At the DFT-r2SCAN level, the Cu_Ni substitutional defect at the coincidence interface of NiSi2(111) terminated by Si and TiN(111) terminated by Ti (most compressed Ni site, solute density 1/0.88 nm⁻², coincidence cell 7:12, twist 10.9°, ε(TiN) = -2.8%, -2.8%) (remark: not checked against measurements; an idealized interface, with no sites tried inside the TiN) shows a solute segregation energy, referenced to a substitutional site in bulk NiSi2 (negative values favour segregation) of -0.34 eV.
At the DFT-r2SCAN level, Co at a Si site of the [001] Σ5 (210) symmetric tilt grain boundary in C1 (CaF2-type) NiSi2 (one segregated atom for every 1.30 nm² of boundary) (remark: not checked against measurements) shows an energy change on moving the solute from a substitutional site in bulk NiSi2 to the most stable segregation site of -0.45 eV.